Computed values

Within r2SCAN+rVV10, a gain peak (mostly the symmetric Si-H stretch of SiH2 bonded to C and Ge) in the infrared difference spectrum (after less before, reacting groups only, field normal to the surface, 20 cm-1 line width) of the step SiH3CH3(g) → SiH2CH3* + H* (at neighbouring atoms of two dimers in one row (bare Si and bare Ge)) on clean, 2×1-reconstructed (001) face of silicon (computational cell 2.4 nm² in area) (remark: the product may have lower forms) is found to have a harmonic frequency of 2201 1/cm.